With PBEsol ΔSCF on r²SCAN+rVV10 geometries, we obtain for a C atom (in C6H19AlN3; bonded to 3 H and N; C-N 1.48 Å; one of 2 alike) of reacted Al(NMe2)3 (turned into C6H19AlN3 (with H from the slab, on O)) on OH-terminated α-cristobalite SiO2(101) bearing 4.9 single Si–OH groups per square nanometer (0.61 nm⁻² coverage) (remark: its lab check passed, but had no case like this; other products may be lower) a core-level C 1s binding energy (from the vacuum level of the adsorbate-free surface, calibrated to one measured line) of 291.75 eV.